Simulation summary

TaFeSe4 in Cm, monoclinic by MACE-MPA-0 (machine-learned potential) (remark: doubtful: it includes the strain energy of another functional's geometry) => formation energy -0.48 eV/atom
WC-type VN by PBE => formation energy -1.12 eV/atom [experiment: VN (B1, Fm-3m): formation enthalpy = -217.3 kJ/mol]
SnHfSeS3, isolated sheet by PET-OMat-S (machine-learned potential) => formation energy -0.89 eV/atom
V2Nb3TaN6 in P3m1, trigonal by PBEsol (remark: doubtful: it includes the strain energy of another functional's geometry) => formation energy -1.32 eV/atom
Pt2Mo-type Ni2V by PBEsol => formation energy -0.27 eV/atom
Mg4ZnO5 in R-3m by SevenNet-l3i5 (machine-learned potential) => formation energy -2.42 eV/atom
Al3As2P in Cc by PET-OMat-S (machine-learned potential) => formation energy -0.53 eV/atom
GeSb2Te4 in R3m, rhombohedral by MACE-MPA-0 (machine-learned potential) (remark: doubtful: it includes the strain energy of another functional's geometry) => formation energy -0.14 eV/atom [experiment: GeSb2Te4 (phase not stated): formation enthalpy = -0.136 eV/atom]
BiSbTe3 in R3m, rhombohedral, isolated sheet, layer count 1 by r²SCAN+D4 (remark: doubtful: it includes the strain energy of another functional's geometry) => formation energy -0.14 eV/atom
α-GeSe in Pnma, sheet, 1 layer by PBEsol (remark: doubtful: it includes the strain energy of another functional's geometry) => formation energy -0.16 eV/atom
Pt2GeSi in Pmn21 by PBE (remark: doubtful: it includes the strain energy of another functional's geometry) => formation energy -0.55 eV/atom
GaInPSb in P3m1, trigonal by PBE => formation energy -0.07 eV/atom
YScIn2N4 in Pmm2 by PET-OMat-S+D3(BJ) (machine-learned potential) => formation energy -0.93 eV/atom
Sn3ZrSe8 in P-3m1, trigonal by r2SCAN (remark: doubtful: it includes the strain energy of another functional's geometry) => formation energy -0.66 eV/atom
ZrO2 in Pca21 by PBE (remark: doubtful: it includes the strain energy of another functional's geometry) => formation energy -3.42 eV/atom [experiment: ZrO2 (baddeleyite, P21/c): formation enthalpy = -258.2 kcal/mol, or -3.732 eV/atom]
NbTaLiNaO6 in R3, rhombohedral by MACE-MPA-0+D3(BJ) (machine-learned potential) => formation energy -2.75 eV/atom
Al2InSc2N5 in R-3m, rhombohedral by AM05 (remark: doubtful: it includes the strain energy of another functional's geometry) => formation energy -1.13 eV/atom
BiSbSe2Te in R3m, rhombohedral, isolated sheet, layer count 1 by LDA => formation energy -0.14 eV/atom
NbV2C3 in P-3m1, trigonal by r2SCAN => formation energy -0.58 eV/atom
MoTe2 in P21/m, monoclinic, isolated sheet, layer count 1 by LDA (remark: doubtful: it includes the strain energy of another functional's geometry) => formation energy -0.15 eV/atom
HfO2 in P42/nmc by PBEsol (remark: doubtful: it includes the strain energy of another functional's geometry) => formation energy -3.63 eV/atom [experiment: HfO2 (monoclinic, P21/c): formation enthalpy = -1144.7 kJ/mol (298 K)]
NiCoAs2 in Pmma, orthorhombic by PBEsol => formation energy -0.32 eV/atom
PbK2PCl in Cmmm, orthorhombic by PBEsol (remark: doubtful: it includes the strain energy of another functional's geometry) => formation energy -0.62 eV/atom
NiCoHfSi2 in I-4m2, tetragonal by LDA (remark: doubtful: it includes the strain energy of another functional's geometry) => formation energy -0.80 eV/atom
bulk Janus 3R-MoSSe, isolated sheet, layer count 1 by LDA (remark: doubtful: it includes the strain energy of another functional's geometry) => formation energy -0.87 eV/atom
BiSnCuAu in P3m1, trigonal by r2SCAN => formation energy 0.00 eV/atom
Sb4SeS3I4 in Pm, monoclinic by r²SCAN+rVV10 (remark: doubtful: it includes the strain energy of another functional's geometry) => formation energy -0.52 eV/atom
InAl5N6 in C2/m, monoclinic by PET-MAD-S 1.6 (machine-learned potential) => formation energy -1.11 eV/atom
CdZn4SSe2Te2 in Cm, monoclinic by PET-OMat-S (machine-learned potential) => formation energy -0.60 eV/atom
SnVS3Se in P21/m, monoclinic, isolated sheet, layer count 1 by LDA (remark: doubtful: it includes the strain energy of another functional's geometry) => formation energy -0.54 eV/atom
TaTiGe2Si2 in C2, monoclinic by PET-OMAD-S (machine-learned potential) => formation energy -0.51 eV/atom
Sn2GeSiO8 in Cmm2, orthorhombic by RPBE => formation energy -1.50 eV/atom